{"formula": "RbKCaSnO4", "sg": "P2/m, no. 10", "case": "(001) biaxial strain, ε = -3%", "xc": "HISS", "calculated VBM–CBM gap [eV]": 4.98}
{"formula": "Cd6S2SeTe3", "sg": "P3m1", "xc": "r²SCAN", "calculated VBM–CBM gap [eV]": 0.45}
{"formula": "ordered K1.5Rb0.5AgSb", "sg": "Pm, no. 6", "xc": "HSE", "calculated VBM–CBM gap [eV]": 1.71}
{"formula": "Ga2AlAs2P", "sg": "Cm, no. 8", "xc": "HSE", "calculated VBM–CBM gap [eV]": 1.93}
{"formula": "Ag2CdSiSe4", "sg": "I-42m", "xc": "rMS-RPBEl", "calculated VBM–CBM gap [eV]": 0.61}
{"formula": "In2GaAlP4", "sg": "P3m1", "xc": "r2SCAN+D4", "calculated VBM–CBM gap [eV]": 1.13, "observed": "Al0.25Ga0.25In0.5P (alloy, F-43m): band gap 2.25 eV (disordered alloy, at direct-indirect crossover composition)"}
{"formula": "Au3In", "sg": "Pm-3m, no. 221", "xc": "M06-SX", "calculated VBM–CBM gap [eV]": 0.00}
{"formula": "Au2Al", "sg": "P-62m, no. 189", "xc": "HSE", "calculated VBM–CBM gap [eV]": 0.00, "observed": "Au2Al (phase not stated): band gap 0 eV (metallic, no gap)"}
{"formula": "SrMgCdN2", "sg": "I4mm, no. 107", "case": "in the SrMgZnN2 lattice", "xc": "HSE12s", "calculated VBM–CBM gap [eV]": 1.11}
{"formula": "Sc2CS", "sg": "R3m, no. 160", "case": "ε_biax = +2% in the (0001) plane, all other strains zero", "xc": "r2SCANh", "calculated VBM–CBM gap [eV]": 0.95}
{"formula": "FrCsPtH2", "sg": "Cmcm, no. 63", "xc": "HSE", "calculated VBM–CBM gap [eV]": 2.16}
{"formula": "ordered NaIn0.5Ga0.5Se2", "sg": "I-4, no. 82", "case": "under 1 GPa", "xc": "PBE0-1/3", "calculated VBM–CBM gap [eV]": 3.87}
{"formula": "tungsten digermanide", "sg": "I4/mmm, no. 139", "case": "uniaxial strain ε = +0.75% along [100]", "xc": "HSE", "calculated VBM–CBM gap [eV]": 0.00}
{"formula": "ordered CsK0.5Rb0.5AuP", "sg": "Pm, no. 6", "xc": "GW (G0W0 from HSE06)", "calculated VBM–CBM gap [eV]": 1.85}
{"formula": "Ca2CdI5Br", "sg": "Cm, no. 8", "xc": "rVV10", "calculated VBM–CBM gap [eV]": 2.08}
{"formula": "RbKBi2F8", "sg": "C2/m", "xc": "HSE", "calculated VBM–CBM gap [eV]": 6.13}
{"formula": "YAsO3", "sg": "R3m, no. 160", "xc": "HSE", "calculated VBM–CBM gap [eV]": 5.58}
{"formula": "C40 CrSi2", "sg": "P6222", "case": "-1.5% biaxial strain in the (0001) plane", "xc": "LDA", "calculated VBM–CBM gap [eV]": 0.37, "observed": "unstrained CrSi2 (C40, P6222): band gap 0.35 eV (single crystal)"}
{"formula": "Nb4InC2P", "sg": "P-6m2, no. 187", "xc": "HISS", "calculated VBM–CBM gap [eV]": 0.00}
{"formula": "scandium sesquiselenide", "sg": "R-3c, no. 167", "xc": "HSE", "calculated VBM–CBM gap [eV]": 2.04, "observed": "Sc2Se3 (Fddd): band gap 2.13 eV"}
{"formula": "Sn3S4Se2", "sg": "Cm, no. 8", "xc": "HSE06+D3(BJ)", "calculated VBM–CBM gap [eV]": 1.75}
{"formula": "YAgSn2S4", "sg": "P2/m, no. 10", "case": "uniaxial strain ε = +1% along [001]", "xc": "HSE", "calculated VBM–CBM gap [eV]": 1.18}
{"formula": "stannic sulfide", "sg": "R-3m, no. 166", "xc": "r2SCAN+D3(BJ)", "calculated VBM–CBM gap [eV]": 1.71, "observed": "SnS2 (P-3m1): band gap 2.2 eV (n-type)"}
{"formula": "ordered ZnSn0.5Si0.5N2", "sg": "I-4, no. 82", "case": "(001) biaxial strain, ε = +1%", "xc": "DD-RSH-CAM", "calculated VBM–CBM gap [eV]": 3.20}
{"formula": "K2HfCl2I4", "sg": "C2/m, no. 12", "xc": "MVS", "calculated VBM–CBM gap [eV]": 2.86}
{"formula": "Ca2Cd3ZnO6", "sg": "C2", "xc": "GGA-PBEsol", "calculated VBM–CBM gap [eV]": 1.21}
{"formula": "wurtzite cadmium monosulfide", "sg": "P6_3mc, no. 186", "case": "uniaxial ε_[1-100] = -1.5%, ε⊥ = 0", "xc": "HSE", "calculated VBM–CBM gap [eV]": 1.98, "observed": "unstrained CdS (P63mc): band gap 2.42 eV (bulk)"}
{"formula": "Pt5Ag3", "sg": "Cmmm, no. 65", "xc": "WC", "calculated VBM–CBM gap [eV]": 0.00}
{"formula": "PbGe5Si2", "sg": "P3m1", "xc": "HSE", "calculated VBM–CBM gap [eV]": 0.00}
{"formula": "zirconium(IV) molybdate", "sg": "C2/c, no. 15", "xc": "LC-ωPBE", "calculated VBM–CBM gap [eV]": 9.79}
{"formula": "ordered W0.5Mo0.5S1.5Se0.5", "sg": "R3m, no. 160", "xc": "rVV10", "remark": "doubtful: it relaxed to a cell whose proportions differ from the given one's by over 8%", "calculated VBM–CBM gap [eV]": 0.81}
{"formula": "ordered GeS1.75Te0.25", "sg": "R3m, no. 160", "xc": "r²SCAN", "calculated VBM–CBM gap [eV]": 0.00}